Computed values

GFN1-xTB (tight binding) run on ordered InP0.5As0.5 (C2/m) finished: B0 = 40 GPa